First-principles data

r²SCAN predicts that CoSi2/Si(001) contact with the sevenfold interface structure and Ga dopant atoms on interfacial Si sites (1.69×10¹⁴ per cm²) (remark: another sort of site lies lower; a nearly equal site gives another shift; the contact is strongly strained; an idealized interface; this method failed its lab check) has an energy for Si-site substitution in the second CoSi2 atomic layer with respect to the main interfacial site of 0.16 eV, an energy for Co-site substitution in the CoSi2 interior with respect to the main interfacial site of 0.52 eV and an energy for Si-site substitution in the CoSi2 interior with respect to the main interfacial site of 0.41 eV.

r²SCAN gives largely disordered Al3Ir on amorphous Al2O3 with 7 O/nm² between them (remark: a learned potential made the glass; this method failed its lab check) a Φ_m,eff of 3.550 eV.

r2SCAN with HSE06 band edges gives AlGaN2(0001) with a NiB overlayer (remark: this method failed its lab check) an n-type barrier height of 2.29 eV and a p-type barrier height of 1.90 eV.

r2SCAN with HSE06 band edges gives crystalline W3AlN4 on amorphous HfO2 with 7 O/nm² between them (remark: a learned potential made the glass; doubtful) a p-type barrier height of 3.364 eV.

r2SCAN with HSE06 band edges predicts that a largely disordered BeTa gate electrode on Al2O3, with 7 O/nm² at the interface (remark: a learned potential made the glass; doubtful) has a p-type barrier height of 4.614 eV.

r2SCAN with HSE06 band edges predicts that Be on AlGaN2(10-10) (remark: this method failed its lab check) has an n-type barrier height of 1.33 eV and a p-type barrier height of 2.85 eV.

r2SCAN+rVV10 with HSE06 band edges gives a film of cubic Nb3Ge(111) on δ-ZnCl2(100) (remark: this method failed a lab check: a barrier's change between two metals on one substrate) an n-type barrier height of 1.24 eV and a p-type barrier height of 4.32 eV.

r2SCAN+rVV10 with HSE06 band edges gives a film of cubic LaTe(100) on eulytite-type Bi4Ge3O12(100) (remark: this method failed a lab check: a barrier's change between two metals on one substrate) a p-type barrier height of 4.04 eV.

r2SCAN with HSE06 band edges predicts that GaAs(100) with a VSi2 overlayer (remark: this method failed a lab check: a barrier's change between two contacts on one III–V crystal; this method failed a lab check: a barrier's change between two nitrides or other such compounds on Si or Ge) has an n-type barrier height of 0.53 eV and a p-type barrier height of 0.70 eV.

r2SCAN+rVV10 gives a CuPd(110) coating on tetragonal zirconia-type HfO2(101) (remark: this method failed a lab check: a work of adhesion's change between two substrates) an interface separation energy of 1.26 J m⁻², a work of adhesion (capped at twice the metal surface energy) of 1.26 J m⁻² and a contact angle (CA) of 111 deg.

r²SCAN predicts that AlN(000-1) with a Zr3Ir overlayer has an energy per unit interface area of 1.05 J m⁻².

r2SCAN+rVV10 gives the cubic LaMg2(100)/tetragonal SrNb4O6(001) interface a work of separation per unit area of 2.07 J m⁻², a shortest nearest-neighbour distance across the interface of 2.51 Å and a contact potential difference Φ(LaMg2) − Φ(SrNb4O6) of -0.18 eV.

HSE06 + spin-orbit coupling gives Al0.0625Ga0.9375As/Al0.9375Ga0.0625As on GaAs(110) an E_c(Al0.9375Ga0.0625As) - E_c(Al0.0625Ga0.9375As) of 0.082 eV, an E_v(Al0.0625Ga0.9375As) - E_v(Al0.9375Ga0.0625As) of 0.506 eV, a calculated E_g(Al0.0625Ga0.9375As) of 1.377 eV and a calculated E_g(Al0.9375Ga0.0625As) of 1.964 eV.

HSE06 with r2SCAN's spin-orbit shift predicts that MoSSe/MoSeTe bilayer has a calculated E_g(MoSeTe) of 1.592 eV and a calculated E_g(MoSSe) of 1.938 eV.

r2SCAN with HSE06 band edges predicts that ZnO(000-1) with a Cu2Sb overlayer (remark: this method failed its lab check) has an n-type barrier height of 0.38 eV and a p-type barrier height of 2.12 eV.

r2SCAN+rVV10 predicts that the bcc Cr(100)/cubic ZrN(100) interface has a work of separation per unit area of 1.82 J m⁻², a shortest nearest-neighbour distance across the interface of 2.21 Å and a contact potential difference Φ(Cr) − Φ(ZrN) of 1.66 eV.

r2SCAN with HSE06 band edges gives 3C-SiC(110) with a Pd overlayer (remark: this method failed its lab check) an n-type barrier height of 0.71 eV and a p-type barrier height of 1.51 eV. When Pd on SiC (3C) is measured, the Schottky barrier for electrons is 0.95 eV (film, (100) face, grown on Si, XPS).

r2SCAN+rVV10 predicts that the rhombohedral In5Cl9(10-11)/tetragonal Sr3SiO5(101) interface has a work of separation per unit area of 0.85 J m⁻², a shortest nearest-neighbour distance across the interface of 1.98 Å and an interface dipole (ID) of 1.89 eV.

r2SCAN+rVV10 with HSE06 band edges gives P-4m2 AlInP2(001) [zincblende (100)] on Pnma YCuS2(100) an E_v(AlInP2) - E_v(YCuS2) of 0.67 eV and an E_c(AlInP2) - E_c(YCuS2) of 0.20 eV.

r²SCAN predicts that Tm on InAs(110) has an energy per unit interface area of -2.94 J m⁻².

r²SCAN predicts that CdS(000-1) with a Lu overlayer has an energy per unit interface area of -4.35 J m⁻².

r2SCAN+rVV10 with HSE06 band edges predicts that monolayer PtSe2 on Rh(100) (remark: this method failed a lab check: a barrier's change between two contacts, against spectra) has an n-type barrier height of 1.107 eV and a p-type barrier height of 0.634 eV.

r2SCAN+rVV10 predicts that a Na(110) coating on TiSi-terminated Ti5Si3(10−11) has an interface separation energy of 1.23 J m⁻², a work of adhesion (capped at twice the metal surface energy) of 0.53 J m⁻², a contact angle (CA) of 0 deg and an interfacial spacing d of 1.79 Å.

r2SCAN+rVV10 gives the tetragonal HgCdTe2(100) [zincblende (110)]/fluorite-type RaF2(110) interface a work of separation per unit area of 0.46 J m⁻², a shortest nearest-neighbour distance across the interface of 2.33 Å and an interface dipole (ID) of 1.61 eV.